DFT results

formula	case	method	remark	result
polar orthorhombic (Pca21) ZrO2 with La on 6.25% of the cation sites and Mo on 3.12% of the cation sites	stress-free, one quasi-random Zr29La2MoO64 cell, single domain, axis 1 the long one and 3 along the polarization as counted from fluorite	r²SCAN	not checked against measurements	e33 piezoelectric coefficient -1.71 C/m2; e31 piezoelectric coefficient -2.49 C/m2; e32 piezoelectric coefficient -2.03 C/m2; e15 piezoelectric coefficient -0.42 C/m2; e24 piezoelectric coefficient 0.64 C/m2
wurtzite AlN with Zn on 6.25% of the cation sites and W on 2.08% of the cation sites	stress-free, one quasi-random Al44Zn3WN48 cell, single domain	HSE	not checked against measurements	e33 piezoelectric coefficient 1.53 C/m2; e31 piezoelectric coefficient -0.60 C/m2; e15 piezoelectric coefficient -0.30 C/m2; effective piezoelectric stress coefficient e31,f of a clamped film -1.08 C/m2
wurtzite AlN with Mg on 8.33% of the cation sites and Zr on 8.33% of the cation sites	(0001) film at -2% biaxial strain, one quasi-random Al40Mg4Zr4N48 cell, single domain	r²SCAN	not checked against measurements	e33 piezoelectric coefficient 1.43 C/m2; e31 piezoelectric coefficient -0.75 C/m2; e15 piezoelectric coefficient -0.47 C/m2; effective piezoelectric stress coefficient e31,f of a clamped film -1.23 C/m2
wurtzite GaN co-doped with Ca (8.33% of cation sites) and Hf (8.33% of cation sites)	(0001) monodomain film, in-plane biaxial strain 0%, a single quasi-random Ga₄₀Ca₄Hf₄N₄₈ configuration	LDA	not checked against measurements	e33 piezoelectric coefficient 1.17 C/m2; e31 piezoelectric coefficient -0.50 C/m2; e15 piezoelectric coefficient -0.34 C/m2; effective piezoelectric stress coefficient e31,f of a clamped film -0.94 C/m2
polar o-HfO₂ with 6.25% of the cations replaced by Be and 3.12% of the O sites left vacant as compensation	zero external stress, one Hf₃₀Be₂O₆₂ SQS supercell, one domain, index 1 for the long axis and 3 for the polar axis, pointing along P relative to fluorite	r2SCAN+rVV10	not checked against measurements	e33 piezoelectric coefficient -1.17 C/m2; e31 piezoelectric coefficient -1.31 C/m2; e32 piezoelectric coefficient -1.23 C/m2; e15 piezoelectric coefficient -0.01 C/m2; e24 piezoelectric coefficient 0.71 C/m2
polar o-ZrO₂ with 18.8% of the cations replaced by Dy and 4.69% of the O sites left vacant as compensation	zero external stress, one Zr₂₆Dy₆O₆₁ SQS supercell, one domain, index 1 for the long axis and 3 for the polar axis, pointing along P relative to fluorite	GGA-PBEsol	not checked against measurements; the polar phase is strongly distorted; a more distorted form of the stress-free polar phase is lower	e33 piezoelectric coefficient -0.10 C/m2; e31 piezoelectric coefficient 0.81 C/m2; e32 piezoelectric coefficient -0.17 C/m2; e15 piezoelectric coefficient 0.24 C/m2; e24 piezoelectric coefficient 0.85 C/m2
Pca2₁ ZrO₂ with Ga on 6.25% and Ta on 6.25% of the cation sites	zero external stress, one Zr₂₈Ga₂Ta₂O₆₄ SQS supercell, one domain, index 1 for the long axis and 3 for the polar axis, pointing along P relative to fluorite	GGA-PBEsol	not checked against measurements	e33 piezoelectric coefficient -1.74 C/m2; e31 piezoelectric coefficient -2.24 C/m2; e32 piezoelectric coefficient -2.04 C/m2; e15 piezoelectric coefficient -0.35 C/m2; e24 piezoelectric coefficient 0.91 C/m2
polar o-ZrO₂ with 6.25% of the cations replaced by Cr and 1.56% of the O sites left vacant as compensation	zero external stress, one Zr₃₀Cr₂O₆₃ SQS supercell, one domain, index 1 for the long axis and 3 for the polar axis, pointing along P relative to fluorite	HSE	not checked against measurements	e33 piezoelectric coefficient -1.46 C/m2; e31 piezoelectric coefficient -1.60 C/m2; e32 piezoelectric coefficient -1.51 C/m2; e15 piezoelectric coefficient -0.26 C/m2; e24 piezoelectric coefficient 0.55 C/m2
wurtzite AlN with La on 8.33% of the cation sites	(0001) film at -2% biaxial strain, one quasi-random Al44La4N48 cell, single domain	GGA-PBEsol	not checked against measurements	e33 piezoelectric coefficient 1.25 C/m2; e31 piezoelectric coefficient -0.71 C/m2; e15 piezoelectric coefficient -0.62 C/m2; effective piezoelectric stress coefficient e31,f of a clamped film -1.11 C/m2
w-AlN with 6.25% Si and 2.08% compensating vacancies on the cation sublattice	(0001) monodomain film, in-plane biaxial strain +2%, a single quasi-random Al₄₄Si₃N₄₈ configuration	LDA	not checked against measurements	e33 piezoelectric coefficient 2.09 C/m2; e31 piezoelectric coefficient -0.55 C/m2; e15 piezoelectric coefficient -0.24 C/m2; effective piezoelectric stress coefficient e31,f of a clamped film -1.30 C/m2
w-Al₀.₇₅Sc₀.₂₅N:B with B at 8.33% of cation sites	(0001) monodomain film, in-plane biaxial strain 0%, a single quasi-random Al₃₂Sc₁₂B₄N₄₈ configuration	r2SCAN+rVV10	not checked against measurements	e33 piezoelectric coefficient 2.24 C/m2; e31 piezoelectric coefficient -0.60 C/m2; e15 piezoelectric coefficient -0.26 C/m2; effective piezoelectric stress coefficient e31,f of a clamped film -1.73 C/m2
w-GaN:Yb with Yb at 4.17% of cation sites	σ = 0, monodomain, single SQS configuration, Ga₄₆Yb₂N₄₈	LDA	not checked against measurements	e33 piezoelectric coefficient 0.91 C/m2; e31 piezoelectric coefficient -0.48 C/m2; e15 piezoelectric coefficient -0.33 C/m2; effective piezoelectric stress coefficient e31,f of a clamped film -0.74 C/m2
Ce-doped polar orthorhombic Hf₀.₅Zr₀.₅O₂ (Pca2₁) with Ce on 18.8% of cation sites	zero external stress, one Hf₁₃Zr₁₃Ce₆O₆₄ SQS supercell, one domain, index 1 for the long axis and 3 for the polar axis, pointing along P relative to fluorite	r²SCAN	not checked against measurements	e33 piezoelectric coefficient -1.30 C/m2; e31 piezoelectric coefficient -1.46 C/m2; e32 piezoelectric coefficient -1.47 C/m2; e15 piezoelectric coefficient -0.17 C/m2; e24 piezoelectric coefficient 0.69 C/m2
Gd,Si-codoped polar orthorhombic (Pca2_1) HfO₂ with Gd on 12.5% and Si on 6.25% of the cation sites and compensating vacancies on 3.12% of the O sites	zero external stress, one Hf₂₆Gd₄Si₂O₆₂ SQS supercell, one domain, index 1 for the long axis and 3 for the polar axis, pointing along P relative to fluorite	GGA-PBEsol	not checked against measurements; the polar phase is strongly distorted; functionals disagree widely	e33 piezoelectric coefficient -7.16 C/m2
wurtzite AlN co-doped with Mg (25% of cation sites) and Ta (12.5% of cation sites)	(0001) monodomain film, in-plane biaxial strain -3%, a single quasi-random Al₃₀Mg₁₂Ta₆N₄₈ configuration	GGA-PBEsol	not checked against measurements	e33 piezoelectric coefficient 1.31 C/m2; e31 piezoelectric coefficient -0.73 C/m2; e15 piezoelectric coefficient -0.55 C/m2; effective piezoelectric stress coefficient e31,f of a clamped film -1.24 C/m2
polar orthorhombic (Pca21) HfO2 with Si on 3.12% of the cation sites and uncompensated vacancies on 1.56% of the O sites	stress-free, one quasi-random Hf31SiO63 cell, single domain, axis 1 the long one and 3 along the polarization as counted from fluorite	HSE	not checked against measurements	e33 piezoelectric coefficient -1.39 C/m2; e31 piezoelectric coefficient -1.75 C/m2; e32 piezoelectric coefficient -1.12 C/m2; e15 piezoelectric coefficient -0.35 C/m2; e24 piezoelectric coefficient 0.85 C/m2
Ti-doped polar orthorhombic Hf₀.₅Zr₀.₅O₂ (Pca2₁) with Ti on 6.25% of cation sites	zero external stress, one Hf₁₅Zr₁₅Ti₂O₆₄ SQS supercell, one domain, index 1 for the long axis and 3 for the polar axis, pointing along P relative to fluorite	r²SCAN	not checked against measurements	e33 piezoelectric coefficient -1.84 C/m2; e31 piezoelectric coefficient -3.09 C/m2; e32 piezoelectric coefficient -2.24 C/m2; e15 piezoelectric coefficient -0.56 C/m2; e24 piezoelectric coefficient 0.61 C/m2
polar orthorhombic (Pca21) HfO2 with N on 1.56% of the anion sites and F on 1.56% of the anion sites	mechanically free, Hf₃₂O₆₂NF cell, monodomain, long axis as 1, polarization as 3, sign of P taken from the fluorite reference	GGA-PBEsol	not checked against measurements	e33 piezoelectric coefficient -1.21 C/m2; e31 piezoelectric coefficient -1.50 C/m2; e32 piezoelectric coefficient -1.36 C/m2; e15 piezoelectric coefficient -0.23 C/m2; e24 piezoelectric coefficient 0.65 C/m2
wurtzite AlN co-doped with Mg (33.3% of cation sites) and Ta (16.7% of cation sites)	σ = 0, monodomain, single SQS configuration, Al₂₄Mg₁₆Ta₈N₄₈	r2SCAN+rVV10	not checked against measurements; functionals disagree widely	e33 piezoelectric coefficient 3.06 C/m2
wurtzite GaN with Mg on 8.33% of the cation sites and Ti on 8.33% of the cation sites	stress-free, one quasi-random Ga40Mg4Ti4N48 cell, single domain	GGA-PBEsol	not checked against measurements	e33 piezoelectric coefficient 0.97 C/m2; e31 piezoelectric coefficient -0.43 C/m2; e15 piezoelectric coefficient -0.26 C/m2; effective piezoelectric stress coefficient e31,f of a clamped film -0.73 C/m2
polar orthorhombic (Pca21) ZrO2 with Y on 6.25% of the cation sites and compensating vacancies on 1.56% of the O sites, with the dopants filling adjacent cation planes in turn, normal to the polar phase's b axis	stress-free, Zr30Y2O63 cell, single domain, axis 1 the long one and 3 along the polarization as counted from fluorite	r²SCAN	not checked against measurements	e33 piezoelectric coefficient -1.49 C/m2; e31 piezoelectric coefficient -1.71 C/m2; e32 piezoelectric coefficient -1.90 C/m2; e15 piezoelectric coefficient -0.26 C/m2; e24 piezoelectric coefficient 0.71 C/m2
Ce-doped polar orthorhombic HfO₂ (Pca2₁) with Ce on 6.25% of cation sites	film orientation (001), biaxial strain 0%, alloy model: one Hf₃₀Ce₂O₆₄ SQS, domain state: single, tensor axes: 1 = long axis, 3 = P direction from the fluorite reference	r²SCAN	not checked against measurements	e33 piezoelectric coefficient -1.35 C/m2; e31 piezoelectric coefficient -1.81 C/m2; e32 piezoelectric coefficient -1.47 C/m2; e15 piezoelectric coefficient -0.26 C/m2; e24 piezoelectric coefficient 0.62 C/m2
Pca2₁ HfO₂ with Si on 3.12% and Ti on 3.12% of the cation sites	zero external stress, one Hf₃₀SiTiO₆₄ SQS supercell, one domain, index 1 for the long axis and 3 for the polar axis, pointing along P relative to fluorite	r²SCAN	not checked against measurements	e33 piezoelectric coefficient -1.76 C/m2; e31 piezoelectric coefficient -2.99 C/m2; e32 piezoelectric coefficient -1.82 C/m2; e15 piezoelectric coefficient -0.64 C/m2; e24 piezoelectric coefficient 0.67 C/m2
w-AlN:Sc with Sc at 41.7% of cation sites	σ = 0, monodomain, single SQS configuration, Al₂₈Sc₂₀N₄₈	r²SCAN	functionals disagree widely	e33 piezoelectric coefficient 2.69 C/m2
w-Al₀.₇₅Sc₀.₂₅N:Ga with Ga at 16.7% of cation sites	(0001) monodomain film, in-plane biaxial strain +1%, a single quasi-random Al₂₈Sc₁₂Ga₈N₄₈ configuration	GGA-PBEsol	not checked against measurements	e33 piezoelectric coefficient 2.41 C/m2; e31 piezoelectric coefficient -0.65 C/m2; e15 piezoelectric coefficient -0.23 C/m2; effective piezoelectric stress coefficient e31,f of a clamped film -2.02 C/m2
w-AlN:Lu with Lu at 33.3% of cation sites	(0001) monodomain film, in-plane biaxial strain -3%, a single quasi-random Al₃₂Lu₁₆N₄₈ configuration	LDA	not checked against measurements	e33 piezoelectric coefficient 1.42 C/m2; e31 piezoelectric coefficient -0.75 C/m2; e15 piezoelectric coefficient -0.59 C/m2; effective piezoelectric stress coefficient e31,f of a clamped film -1.45 C/m2
wurtzite Al₀.₇₅Sc₀.₂₅N co-doped with Zn (4.17% of cation sites) and Hf (4.17% of cation sites)	σ = 0, monodomain, single SQS configuration, Al₃₂Sc₁₂Hf₂Zn₂N₄₈	r²SCAN	not checked against measurements	e33 piezoelectric coefficient 2.25 C/m2; e31 piezoelectric coefficient -0.67 C/m2; e15 piezoelectric coefficient -0.27 C/m2; effective piezoelectric stress coefficient e31,f of a clamped film -1.91 C/m2
wurtzite AlN with Li on 8.33% of the cation sites and Ta on 8.33% of the cation sites	stress-free, one quasi-random Al40Li4Ta4N48 cell, single domain	r2SCAN+rVV10	not checked against measurements	e33 piezoelectric coefficient 2.20 C/m2; e31 piezoelectric coefficient -0.65 C/m2; e15 piezoelectric coefficient -0.25 C/m2; effective piezoelectric stress coefficient e31,f of a clamped film -1.64 C/m2
w-AlN:In with In at 33.3% of cation sites	(0001) monodomain film, in-plane biaxial strain -1%, a single quasi-random Al₃₂In₁₆N₄₈ configuration	r²SCAN	not checked against measurements	e33 piezoelectric coefficient 1.10 C/m2; e31 piezoelectric coefficient -0.64 C/m2; e15 piezoelectric coefficient -0.43 C/m2; effective piezoelectric stress coefficient e31,f of a clamped film -0.96 C/m2
Al,Y-codoped polar orthorhombic (Pca2_1) Hf₀.₅Zr₀.₅O₂ with Al on 6.25% and Y on 6.25% of the cation sites and compensating vacancies on 3.12% of the O sites	zero external stress, one Hf₁₄Zr₁₄Al₂Y₂O₆₂ SQS supercell, one domain, index 1 for the long axis and 3 for the polar axis, pointing along P relative to fluorite	GGA-PBEsol	not checked against measurements	e33 piezoelectric coefficient -1.81 C/m2; e31 piezoelectric coefficient -0.87 C/m2; e32 piezoelectric coefficient -1.46 C/m2; e15 piezoelectric coefficient -0.30 C/m2; e24 piezoelectric coefficient 1.00 C/m2
Gd,Ga-codoped polar orthorhombic (Pca2_1) Hf₀.₅Zr₀.₅O₂ with Gd on 3.12% and Ga on 3.12% of the cation sites and compensating vacancies on 1.56% of the O sites	zero external stress, one Hf₁₅Zr₁₅GdGaO₆₃ SQS supercell, one domain, index 1 for the long axis and 3 for the polar axis, pointing along P relative to fluorite	r²SCAN	not checked against measurements	e33 piezoelectric coefficient -1.14 C/m2; e31 piezoelectric coefficient -1.57 C/m2; e32 piezoelectric coefficient -1.47 C/m2; e15 piezoelectric coefficient -0.20 C/m2; e24 piezoelectric coefficient 0.75 C/m2
w-AlN:Y with Y at 8.33% of cation sites	(0001) monodomain film, in-plane biaxial strain +3%, a single quasi-random Al₄₄Y₄N₄₈ configuration	r2SCAN+rVV10	not checked against measurements	e33 piezoelectric coefficient 2.32 C/m2; e31 piezoelectric coefficient -0.48 C/m2; e15 piezoelectric coefficient -0.13 C/m2; effective piezoelectric stress coefficient e31,f of a clamped film -1.46 C/m2